Simulation summary

* Bi15Mg32PO72 (space group P3): PBE0 Eg^PBE0 3.35 eV
* hexagonal La2O3 (space group P-3m1): PBE0 Eg^PBE0 6.03 eV; vs expt.: band gap = 6.0 eV (indirect, approximate)
* tetragonal Ag₁₆InGa₈Al₇Se₃₂ (space group I4̄): PBE0 Eg^PBE0 2.37 eV